Computed values

Ag<sub>4</sub>In<sub>3</sub>Sn (Pmm2); DFT (PBE); formation energy -0.01 eV/atom
Hf2NbN3 (Immm); DFT (PBEsol); average DOS within approximately ±0.2 eV of the Fermi level 0.308 states/eV per atom